According to PBEsol, the rubidium gold copper oxide Rb2AuCuO2 (space group C2/m, no. 12) has a B_0 of 21 GPa. According to LDA, the rubidium lithium lead chloride RbLiPb2Cl6 (space group P4/mmm, no. 123) (constrained to the CsLiPb2Cl6 lattice) has a mean nearest-neighbor separation of 2.973 Å and a mean distance between the rubidium site and the 12 closest atoms of 3.915 Å. At the LDA level, an isolated sheet of MoSeTe (remark: doubtful) shows an E_vac − E_CBM of 3.59 eV. At the PBE level, the bismuth manganese iron oxide Bi2MnFeO6 (space group P4/mmm, no. 123) (8 GPa) shows a ΔV/V of -4.341 %. According to PBE, Hf4C3N (space group R-3m) (+2.4% biaxial strain in the (11-20) plane, other dimensions held) has a N(E) within ~0.2 eV of E_F of 0.150 states/eV per atom. According to r2SCAN, the Fe-Co-Ni compound Fe2CoNi (space group R3m, no. 160) has a net spin moment of 2.01 μ_B/atom. At the PBE0@PBE level, an isolated sheet of BiSn3Sb5Te12 shows a calculated smallest direct gap of 1.574 eV. According to PET-MAD-S 1.6 (machine-learned potential), the cesium lithium lanthanum chloride Cs2LiLaCl6 (space group P4/mmm, no. 123) has a lowest zone-center optical phonon frequency (negative if imaginary) of -167.3 cm⁻¹. According to PBEsol, Al2B3N5 (space group R3m, no. 160) has a lattice parameter along the a axis of 2.783 Å, a lattice parameter c of 34.30 Å, a density ρ of 3.386 g cm⁻³, a mean nearest-neighbor separation of 1.622 Å, a minimum first-shell distance around B of 1.520 Å and a longest B bond length in the first coordination shell of 1.692 Å. According to GFN1-xTB (tight binding), Mo4S4Se3Te (space group Pm, no. 6) (remark: doubtful: it relaxed to a cell whose proportions differ from the given one's by over 8%) has a harmonic average of the effective mass of holes over crystal directions of 1.219 m_e. According to r2SCAN, the Ti-Co-Ni-Al compound TiCoNi2Al2 (space group Amm2, no. 38) (ε_[010] = +0.8%, uniaxial) has a lattice parameter along the a axis of 4.064 Å, a lattice parameter b of 4.082 Å, a lattice parameter c of 8.946 Å, a density ρ of 6.225 g cm⁻³, a mean nearest-neighbor separation of 2.421 Å and a minimum first-shell distance around Ti of 2.467 Å. According to HSE06@PBE, the barium strontium tin oxide Ba2SrSn3O9 (space group P4/mmm, no. 123) (ε_biax = +3% in the (001) plane) has a calculated smallest direct gap of 2.771 eV.